{"formula": "Al7BN8", "sg": "Cm", "case": "Sb_Al defect, an ordered alloy, on the 4b site with 4 N neighbours at a mean 1.90 Å", "xc": "G₀W₀@r2SCAN + r2SCAN relaxation energies", "remark": "the host's gap may be too narrow; not converged with the cell's size; not checked against measurements", "(0/2-) thermodynamic transition level above the valence band edge [eV]": 4.81}
{"formula": "TiN(111) terminated by a full O overlayer where the next N plane would sit, with one H per three O", "case": "reaction O-H* + Mo(MeCp)(CO)2(NO) → O-Mo(CO)2(NO)* + MeCpH (Mo(MeCp)(CO)2(NO) = dicarbonyl(methylcyclopentadienyl)(nitrosyl)molybdenum), 0.93 nm² cell", "xc": "optB88-vdW//r2SCAN+rVV10", "remark": "not checked against measurements; the gaseous product is hardly bound there", "E(adsorbed products) − E(separated reactants) [eV]": -0.32}
{"formula": "gaseous RhCp(CO)(NMe3)", "case": "name: carbonyl(cyclopentadienyl)(trimethylamine)rhodium", "xc": "r2SCAN-D4//ωB97X-D3(BJ)", "remark": "not checked against measurements", "vertical ionization energy [eV]": 6.16, "first adiabatic ionization energy [eV]": 6.03, "adiabatic electron affinity (AEA) [eV]": 0.24, "E(neutral) − E(anion) at the anion's equilibrium geometry [eV]": 1.30}
{"formula": "NH3 adsorbed on aminated monoclinic HfO2(001), with 3.8 bridging NH2 and 3.8 bridging OH per nm²", "case": "coverage 0.95 per nm², intact", "xc": "r2SCAN+rVV10", "remark": "the surface is metastable, as it has a lower form", "energy cost of deforming the surface to its adsorbed geometry [eV]": 0.24, "distortion energy of the adsorbate, E_dist,ads [eV]": 0.01, "interaction term of the adsorption energy, with adsorbate and surface in their deformed geometries [eV]": -1.21, "dispersion component of the adsorption energy from the nonlocal correlation functional [eV]": -0.18, "ΔE_ZPE on adsorption [eV]": 0.12, "largest harmonic wavenumber of the adsorbed species [cm^-1]": 3582}
{"formula": "bare Mo(110)", "case": "ordered monolayer of the carboxylic acid C9H18O2 (R-COOH → RCOO* + ½ H2, R = octyl)", "xc": "BEEF-vdW on rev-vdW-DF2 geometries", "remark": "not checked against measurements; a small difference, which magnifies errors; at one density or more, a carboxylate has bent over, and binds through its carbon too", "incremental reaction energy per added molecule (3.58 → 4.09 nm⁻², negative if exothermic) [eV]": -1.3, "incremental reaction energy per added molecule (4.09 → 4.77 nm⁻², negative if exothermic) [eV]": -2.0}
{"formula": "gas-phase reaction SbMe2(hmds) → SbMe2 + hmds", "case": "hmds: bis(trimethylsilyl)amido", "xc": "CCSD(T)//PBE0-D3(BJ)", "remark": "not checked against measurements", "bond dissociation enthalpy at 298 K [kJ mol⁻¹]": 294.4}
{"formula": "clean (111) surface of rhodium", "case": "N atom (in N2; bonded to N) of reacted N2O (split into N2 (on Rh) and O (on Rh)), coverage 1.01 per nm²", "xc": "r2SCAN ΔSCF on r2SCAN+rVV10 geometries", "remark": "other products may be lower", "EB(N 1s) (EF = 0, calibrated to one experimental line) [eV]": 398.98}
{"formula": "free-standing (001) slab of polar orthorhombic (Pca21) HfO2 with 6 cation layers", "case": "polar axis c, 1×2 cell, with 2 × (OH⁻ added on the positive face and H⁺ added on the negative face), doped with 2 Al for Hf and 1 O vacancy per 52 Å² cell, dopants in the middle layers", "xc": "r2SCAN+rVV10", "remark": "not checked against measurements; the doped film is only metastable", "E_sol(Al) w.r.t. α-Al₂O₃ and monoclinic HfO2 [eV per Al]": 1.145}
{"formula": "β-Si3N4", "sg": "P63/m", "case": "interstitial Au, net spin 1 μB at charge 0 and 0 μB at charge -1", "xc": "r2SCAN meta-GGA", "configuration coordinate displacement ΔQ for the 0/-1 transition [amu^½ Å]": 1.28, "maximum displacement of any atom between the q = 0 and q = -1 geometries [Å]": 0.11}
{"formula": "TiN(111) with a full O layer on the sites of the next N layer and one third of the O terminated by H, versus amorphous HfO2 (6.7 OH/nm²)", "case": "initial uptake of tetrakis(dimethylamido)hafnium after the inhibitor acetylacetone (enol) (100 Pa; a full layer wherever it stays), precursor at 10 Pa", "xc": "transition-state theory on optB88-vdW//r2SCAN+rVV10 (no better than guessing on published processes)", "remark": "r2SCAN+rVV10 missed its lab check on sticking probabilities; first steps on ideal surfaces, not a film's selectivity; one patch of a glass that a learned potential made; the limits are for a further step that takes 1 s or no time; this approach missed its lab check on selectivity; uptake on HfO2 may be too low; uptake on oxidised TiN is rough", "lower bound of log10 of the oxidized-TiN-to-HfO2 uptake-rate ratio at 150 °C": 12.4, "lower bound of log10 of the oxidized-TiN-to-HfO2 uptake-rate ratio at 250 °C": 12.0, "lower bound of log10 of the oxidized-TiN-to-HfO2 uptake-rate ratio at 350 °C": 11.8, "upper limit of log10 of the uptake rate on oxidised TiN over that on HfO2 at 150 °C": 18.5, "upper limit of log10 of the uptake rate on oxidised TiN over that on HfO2 at 250 °C": 19.7, "upper limit of log10 of the uptake rate on oxidised TiN over that on HfO2 at 350 °C": 18.9}
{"formula": "free-standing (001) slab of polar orthorhombic (Pca21) Hf0.5Zr0.5O2 with 6 cation layers", "case": "polar axis c, Hf and Zr in alternate planes, 1×2 cell, with 1 × (O²⁻ added on the positive face and O²⁻ taken off on the negative face) per 53 Å² cell", "xc": "r2SCAN on r2SCAN+rVV10 geometries", "remark": "not checked against measurements; it may have no barrier to the lower form; rough, as the bare film leaves this phase; only metastable", "energy change relative to the bare film per pair of surface charges added (negative = favorable) [eV]": 2.278}
{"formula": "amorphous In-Ga-Zn oxide (In:Ga:Zn = 5:1:6)", "case": "Zn atom (neighbours O at 1.87, 1.88 and 1.92 Å; nearest metal Zn at 3.03 Å; 2.02 Å from the defect) at an O vacancy (charge +1; the missing O was bonded to 1 In, 1 Ga and 2 Zn; nearest metals Ga at 1.7 Å, Zn at 1.8 Å, Zn at 2.0 Å, In at 2.6 Å and Zn at 3.3 Å)", "xc": "HSE06 on r2SCAN geometries", "remark": "a learned potential made the glass; this form is never the stable one in HSE06", "integrated s spin density within the atom's PAW sphere [electrons]": 0.004, "p spin population ρp inside the atom's PAW sphere [electrons]": 0.014, "d-orbital spin population in the atom's PAW sphere [electrons]": 0.009}
{"formula": "Ge–Ge bond oxidation by H2O2 in water (GeH(SiH3)2-GeH3 cluster model of SiGe)", "case": "3 further explicit waters, etchant at 1 mol/L, one-step oxidation", "xc": "ωB97M-V/SMD//B3LYP-D4", "remark": "this method missed its lab check; the change with temperature is unreliable; B3LYP-D4 and ωB97M-V disagree, so the saddle may be misplaced; probably too high, as this functional overestimates saddles with a long O-O bond; ωB97M-V's barriers for Ge and SiGe are far above those from measured etch rates", "free energy of activation ΔG_act (80 °C, max. rise from reactants or any prior minimum) [kJ mol⁻¹]": 194.4, "log10 of the Eyring rate constant per bond (s⁻¹) at 80 °C and 1 M etchant": -15.9}
{"formula": "first intermediate in the aqueous cleavage of the Si-O bond of Si(NH2)3-OSiH3 (a cluster model of silicon oxynitride) by water", "case": "3 further explicit waters, in pure water, associative path; at this point: adduct", "xc": "ωB97M-V/SMD//B3LYP-D4", "Wiberg bond index (WBI) for the Si-O bond to the departing group": 0.61, "central Si atomic charge (IAO) [e]": 1.77, "charge of the departing O atom in the intrinsic atomic orbital basis [e]": -1.03}
{"formula": "reaction Ti(N(CH3)2)3(Cp)* + H* → Ti(N(CH3)2)3* + CpH* on Al-terminated Al3Ti(110)", "xc": "r2SCAN+rVV10//rev-vdW-DF2", "remark": "this method puts whole depositions too far uphill", "ΔrE for separately adsorbed species [eV]": -0.78}
{"formula": "hydroxylated m-ZrO2(-111) with 4.5 bridging OH/nm²", "case": "reaction O-H* + HfCl4 → O-HfCl3* + HCl at a full inhibitor layer of acetylacetone (enol) (bound by Hacac + OH* → C5H7O2* + H2O; 3.0 per nm²), 1.33 nm² cell, gas at 10 Pa", "xc": "transition-state theory on optB88-vdW//r2SCAN+rVV10", "remark": "not checked against measurements; from a constrained structure, not a true saddle; with estimated vibrations", "Arrhenius Ea of the reaction from the adsorbed state at 250 °C [eV]": 0.75, "log10 of the surface reaction rate constant relative to the adsorbed state, k in s⁻¹, T = 250 °C": 5.1, "log10 of the reaction probability at 250 °C": -7.7}
{"formula": "Ru2Al3", "sg": "I4/mmm", "case": "random vacancies on the Al sublattice, 6.0 per 100 lattice sites, or 10% of the Al sites", "xc": "GGA-PBEsol", "RMS atomic displacement from lattice sites [Å]": 0.13, "largest principal strain against the perfect crystal at equal volume (in any cell, uncertain by up to 2 points) [%]": 0.5}
{"formula": "gas-phase DEA reaction CF2I2 + e⁻ → CFI2 + F⁻", "xc": "ωB97M-V//ωB97X-D3(BJ)", "remark": "not checked against measurements", "thermochemical onset at 0 K [eV]": 1.45}
{"formula": "F on O's site in amorphous In-Ga-Zn oxide (In:Ga:Zn = 1:3:6)", "case": "at an O site originally bonded to Zn at 1.93 Å, Zn at 1.98 Å, Zn at 2.00 Å, Zn at 2.11 Å", "xc": "r2SCAN meta-GGA", "remark": "a learned potential made the glass; not checked against measurements; one site in one model; in a larger cell the conduction band may take its electrons", "(+/-) thermodynamic transition level below the conduction band edge [eV]": -0.77}
{"formula": "amorphous TiO2 with 4.1 OH/nm²", "case": "tetrakis(dimethylamido)hafnium adsorbed on a full inhibitor layer of acetic acid (bound by AcOH + OH* → C2H3O2* + H2O; 4.1 per nm²), 1.46 nm² cell", "xc": "transition-state theory on r2SCAN+rVV10", "remark": "not checked against measurements; one patch of a glass that a learned potential made; with estimated vibrations", "log10 k_des (k_des in s⁻¹) for desorption of the intact molecule at 150 °C": 11.8}
{"formula": "initially bare cubic TaN(100), after replacing 2.6 N per nm² by O", "case": "removal of one surface atom as TaO2(g), 0.77 nm² cell", "xc": "rev-vdW-DF2//r2SCAN+rVV10", "remark": "not checked against measurements; a rebuilt layer, which a real surface needn't reach; an upper bound; r2SCAN+rVV10's magnetism here may be an artefact; the starting surface has a lower form", "removal energy at the easiest site found, with any ligands taken from the surface [eV]": 6.42}
{"formula": "amorphous Ta2O5 with 4.7 OH/nm²", "case": "tetrakis(dimethylamido)hafnium adsorbed on a full inhibitor layer of butanethiol (bound by BuSH + OH* → C4H9S* + H2O; 3.1 per nm²), 1.27 nm² cell", "xc": "r2SCAN+rVV10", "remark": "not checked against measurements; one patch of a glass that a learned potential made; the slab has a lower form", "non-dissociative adsorption energy (negative if bound) [eV]": -1.56}
{"formula": "polar orthorhombic Hf0.5Zr0.5O2 (space group Pca2_1) with 6.25% of the cations replaced by Y and 3.12% of the anions replaced by F", "case": "stress-free, one quasi-random Hf15Zr15Y2O62F2 cell", "xc": "r2SCAN meta-GGA", "average clamped static dielectric constant": 23.1, "static dielectric tensor component ε11 at fixed strain, with 1 along the long axis a": 20.1, "static relative permittivity εr along the b axis at constant strain": 24.8, "static dielectric constant along the polar c axis at fixed strain": 24.5}
{"formula": "the gas-phase reaction CH2CHCHCH2 → CH2CHCCH + H2", "xc": "optB88-vdW//PBE0-D3(BJ)", "remark": "not checked against measurements", "enthalpy change for the reaction at 298 K [kJ mol⁻¹]": 173.6}